{"compound": "K3In4Bi4", "space_group": "Immm", "method": "r²SCAN", "bulk resistivity at room temperature [micro-ohm cm]": 86.0}